DFT results

Calculations on ScLa2InO6 [R3] with MACE-MPA-0 (machine-learned potential) (remark: without LO-TO splitting) yield a highest optical phonon frequency at Γ of 602 1/cm.